{"formula": "beta-Sn₃N₄", "xc": "PBEsol", "remark": "doubtful", "formation energy from the elements [eV per atom]": 0.22}
{"formula": "tetragonal ReNa₄N₂S", "sg": "P4/mmm, no. 123", "xc": "MACE-MPA-0 (machine-learned potential)", "formation energy from the elements [eV per atom]": -0.39}
{"formula": "trigonal ordered GeS₀.₅Se₁.₅", "sg": "P3m1, no. 156", "xc": "PBE+D3(BJ)", "formation energy from the elements [eV per atom]": -0.19}
{"formula": "KBiZr2O6", "sg": "P4/mmm", "xc": "PBE", "remark": "doubtful: it includes the strain energy of another functional's geometry", "formation energy from the elements [eV per atom]": -2.47}
{"formula": "tetragonal SnMgO₃", "sg": "I4/mcm, no. 140", "xc": "SCAN", "remark": "doubtful: it includes the strain energy of another functional's geometry", "formation energy from the elements [eV per atom]": -1.97}
{"formula": "C2Ge3Si7", "sg": "Cm", "xc": "LDA", "formation energy from the elements [eV per atom]": 0.52}
{"formula": "Hf2GaAl", "sg": "Cmmm", "xc": "PBE", "formation energy from the elements [eV per atom]": -0.36}
{"formula": "monoclinic Lu₂YLaO₆", "sg": "Pm, no. 6", "xc": "PBEsol", "remark": "doubtful: it includes the strain energy of another functional's geometry", "formation energy from the elements [eV per atom]": -3.70}
{"formula": "orthorhombic Fe₂BaS₃", "sg": "Cmcm, no. 63", "xc": "PBEsol", "formation energy from the elements [eV per atom]": -1.08}
{"formula": "tetragonal CuLaOTe", "sg": "P4/nmm, no. 129", "xc": "PBEsol", "formation energy from the elements [eV per atom]": -1.94}
{"formula": "monoclinic ordered WSe₁.₅Te₀.₅", "sg": "P2₁/m, no. 11", "xc": "PBE+D3(BJ)", "formation energy from the elements [eV per atom]": -0.42}
{"formula": "tetragonal In₃CuAs₂Se₂", "sg": "P4̄m2, no. 115", "xc": "PBEsol", "formation energy from the elements [eV per atom]": -0.29}